Simulation summary

[r²SCAN] Ru2CuAl3 (space group P4/mmm) (remark: without LO-TO splitting): highest zone-center phonon frequency = 390 cm⁻¹
[r²SCAN] Au3Sn (space group Pmmn) (remark: without LO-TO splitting): highest zone-center phonon frequency = 132 cm⁻¹
[HSE06+D3] carbon tetrafluoride phase II, at a pressure of 4 GPa (remark: without LO-TO splitting): highest zone-center phonon frequency = 1356 cm⁻¹
[GGA-PBEsol] ordered GaP0.2As0.8 (space group I-4m2), (001) biaxial strain, ε = -1.6% (remark: without LO-TO splitting): highest zone-center phonon frequency = 359 cm⁻¹
[r²SCAN] TiSe (titanium monoselenide) (space group P63/mmc) (remark: without LO-TO splitting): highest zone-center phonon frequency = 263 cm⁻¹
[r²SCAN] HfTiO (space group P3m1) (remark: without LO-TO splitting): highest zone-center phonon frequency = 449 cm⁻¹
[r²SCAN] K2HfH6 (space group P-62m), (0001) biaxial strain, ε = +1% (remark: without LO-TO splitting): highest zone-center phonon frequency = 1407 cm⁻¹
[PET-MAD-S 1.6 (machine-learned potential)] In3GaAlAs5 (space group R3m) (remark: without LO-TO splitting): highest zone-center phonon frequency = 366 cm⁻¹
[rVV10] BiTeF (space group P3m1), uniaxial strain ∥ [11-20]: +1.6% (remark: without LO-TO splitting): highest zone-center phonon frequency = 165 cm⁻¹
[r²SCAN] YRuCu (space group Imma), (001) biaxial strain, ε = +1% (remark: without LO-TO splitting): highest zone-center phonon frequency = 248 cm⁻¹
[GGA-PBEsol] BaHgSbH (space group P4/nmm), on the lattice of BaHgAsH (remark: without LO-TO splitting): highest zone-center phonon frequency = 798 cm⁻¹
[optB88-vdW] LiVSe3 (space group Cm) (remark: without LO-TO splitting): highest zone-center phonon frequency = 407 cm⁻¹